DFT results

According to r²SCAN, GaAl2N3 [Cmc21] has a static relative permittivity of 8.7.

At the r²SCAN, with HSE06's ε∞ level, Zn3MnS4 [#121] shows a static relative permittivity of 8.1.

At the r²SCAN+U, with HSE06's ε∞ level, In2VO5 [Pnma] shows a static relative permittivity of 18.5.

In experiments on MgTe (P63mc), the static permittivity is 6.1 (β, wurtzite). According to r²SCAN+rVV10, wurtzite MgTe [#186] has a static relative permittivity of 7.2.

According to r²SCAN+U, with HSE06's ε∞, Dy2VO5 [P21/c] has a static relative permittivity of 15.9.

As measured, Ca4Ta2O9 (phase not stated) has a static permittivity of 22 (ceramic, at microwave frequency). According to HSE06, Ca4Ta2O9 [#14] has a static relative permittivity of 28.1.

According to r²SCAN, with HSE06's ε∞, Y3CoO6 [#36] has a static relative permittivity of 14.6.

At the r²SCAN level, scheelite-type ZrGeO4 shows a static relative permittivity of 17.1.

According to HSEsol, ordered Mg0.25Zn0.75Te [#121] has a static relative permittivity of 9.2.

At the HSE06 level, AlGeO3 [#162] shows a static relative permittivity of 7.8.

According to HSE06, Sr3W2O9 [#15] has a static relative permittivity of 47.2.

At the r²SCANh level, AgAlGeSe4 [#82] shows a static relative permittivity of 8.8.

According to r²SCAN+U, with HSE06's ε∞, K10Co4O9 [#1] has a static relative permittivity of 10.3.

According to HSE06, layered alpha-LiAlO2 has a static relative permittivity of 11.6.

Measurements on ZnTiO3 (R-3) find a static permittivity of 19 (ceramic, at 10 GHz). According to r²SCANh, LiNbO3-type ZnTiO3 [R3c] has a static relative permittivity of 32.6.

At the r²SCAN level, Sr3Al3Ge2SbO14 [#150] shows a static relative permittivity of 10.5.

At the HSE06 level, calcite-type AlBO3 shows a static relative permittivity of 8.2.

According to r²SCANh, KNbS5 [#14] has a static relative permittivity of 9.2.

When Ca(Fe0.5Nb0.5)O3 (alloy, perovskite) is measured, the static permittivity is 40 (ceramic, microwave frequency). According to r²SCAN, with HSE06's ε∞, Ca2FeNbO6 [#14] has a static relative permittivity of 54.4.

At the r²SCANh level, Mg2Sn3O8 [#186] shows a static relative permittivity of 8.8.

According to r²SCANh, Zr2N2S [P63/mmc] has a static relative permittivity of 20.8.

At the r²SCAN level, Ca6TiO8 [#225] shows a static relative permittivity of 15.3.

According to r²SCAN, Cu3ScS3 [R-3] has a static relative permittivity of 19.7.

According to r²SCAN0, Ca2Hf3O8 [#12] has a static relative permittivity of 13.1.

At the r²SCAN+U, with HSE06's ε∞ level, Li4Mn3Fe(BO3)4 [#1] shows a static relative permittivity of 7.8.

At the r²SCAN+rVV10 level, SiTe [#36] shows a static relative permittivity of 13.0.

At the HSE06 level, double perovskite Ca2ScNbO6 shows a static relative permittivity of 36.3.

At the r²SCAN+rVV10 level, Ga3SiCN3 [#6] shows a static relative permittivity of 10.0.

According to HSE06, BiAsO4 [#14] has a static relative permittivity of 39.1.

According to r²SCAN, CaYO(BO3) [Pnma] has a static relative permittivity of 10.1.

According to r²SCAN+U, with HSE06's ε∞, Cu2NiSiO5 [#12] has a static relative permittivity of 7.7.

According to r²SCAN, with HSE06's ε∞, Ca2VO3 [#164] has a static relative permittivity of 10.8.